formula	case	theory	d$_{min}$(Zr) at the lowest-energy domain-wall site [angstrom]	Bader charge of Zr at its most stable site at the domain wall [e]	shortest bond length of Zr in the energetically favored domain [angstrom]	Bader charge on Zr in the energetically favored domain [e]
Zr on the Al site at the 180° domain boundary on the (21-30) plane in wurtzite AlN	IDB* with kinks 2.5 u.c. apart, migration step = shift of the existing kinks, q = +1, A$_{wall}$ = 123 Å² per defect	r²SCAN+rVV10	2.02	2.32	2.04	2.31